With GGA-PBEsol, we obtain for the GeSiN2O(100) surface (P2_1, #4) (14.4 Å film) a valence band maximum below the vacuum level of 6.85 eV.

With MS2, we obtain for a two-dimensional crystal of zinc bromide ZnBr2 a valence band maximum below the vacuum level of 7.27 eV.

With PBE+D3(BJ), we obtain for a two-dimensional crystal of ordered W0.5Mo0.5S2 (Pmma, #51) (2 layers) a valence band maximum below the vacuum level of 5.37 eV.

Calculations on the wurtzite ZnTe(10-10) surface (15.1 Å film) with GGA-PBE yield a valence band maximum below the vacuum level of 5.19 eV. As measured, ZnTe (F-43m) has an ionisation energy of 5.79 eV.

With PBE+D3(BJ), we obtain for a sheet of In2TeSe (R3m) (1 layer) (remark: doubtful) a valence band maximum below the vacuum level of 5.28 eV.

With HSE, we obtain for a two-dimensional crystal of indium gallium sulfide In5GaS6 (remark: doubtful) a valence band maximum below the vacuum level of 6.88 eV.

Calculations on the (110) surface of chalcopyrite BeSiAs2 (I-42d) (3.8 Å film) with r²SCAN yield a valence band maximum below the vacuum level of 5.85 eV.

Calculations on a two-dimensional crystal of MnP2SnSe5S with r²SCAN yield a valence band maximum below the vacuum level of 5.10 eV.

With DFT-LDA, we obtain for the ordered Cd0.75Zn0.25Se(11-20) surface (P3m1, #156) (8.4 Å film) a valence band maximum below the vacuum level of 5.93 eV.

With DFT-LDA, we obtain for the GeSi3C3Sn(11-20) surface (R3m, #160) (8.4 Å film) a valence band maximum below the vacuum level of 4.61 eV.

Calculations on a two-dimensional crystal of Bi2Te2Se (R-3m, #166) (1 layer) with DFT-LDA yield a valence band maximum below the vacuum level of 5.53 eV.

With GGA-PBEsol, we obtain for the (11-20) surface of O3-type NaCrS2 (R-3m) (7.1 Å film) a valence band maximum below the vacuum level of 3.97 eV.

Calculations on the ordered AlP0.25As0.5Sb0.25(11-20) surface (P3m1, #156) (8.2 Å film) with r²SCAN yield a valence band maximum below the vacuum level of 5.41 eV.

Calculations on the tetragonal LaOCl(100) surface (P4/nmm, #129) (4.1 Å film) with GGA-PBEsol yield a valence band maximum below the vacuum level of 6.97 eV.

With DFT-LDA, we obtain for the ordered CdS0.5Se0.5(11-20) surface (P3m1, #156) (6.3 Å film) a valence band maximum below the vacuum level of 6.07 eV.

Calculations on the B1 YN(110) surface (6.9 Å film) with GGA-PBEsol yield a valence band maximum below the vacuum level of 2.86 eV.

Calculations on the (11-20) surface of wurtzite ZnS (P63mc) (3.8 Å film) with GGA-PBEsol yield a valence band maximum below the vacuum level of 6.30 eV. Experiment gives ZnS (phase not stated) an ionisation energy of 7.5 eV.

Calculations on the (001) surface of CsBSe3 (P21/c) (11.8 Å film) with GGA-PBE yield a valence band maximum below the vacuum level of 4.61 eV.

Calculations on the 2H-CuGaO2(11-20) surface (7.6 Å film) with GGA-PBE yield a valence band maximum below the vacuum level of 4.82 eV.

With GGA-PBEsol, we obtain for the ordered AlAs0.5Sb0.5(11-20) surface (R3m, #160) (8.5 Å film) a valence band maximum below the vacuum level of 4.98 eV.

With GGA-PBE, we obtain for a neutral P-on-Br antisite in a sheet of Ge2PBr (under +2% of biaxial strain in its plane, 32-atom cell) (remark: doubtful) a valence band maximum below the vacuum level of 5.34 eV.

With r2SCAN+D3(BJ), we obtain for a two-dimensional crystal of BiSb5Se2Te7 (Cm, #8) (1 layer) (remark: doubtful) a valence band maximum below the vacuum level of 5.26 eV.

Calculations on a slab cut parallel to the (110) plane of mercury telluride HgTe (about 7 Å thick, with S for the outermost Te) with GGA-PBE yield a valence band maximum below the vacuum level of 5.57 eV.

With GGA-PBE, we obtain for a (001)-oriented surface of cadmium antimonide CdSb4 (P2_1/c, #14) (13.6 Å film) a valence band maximum below the vacuum level of 4.66 eV.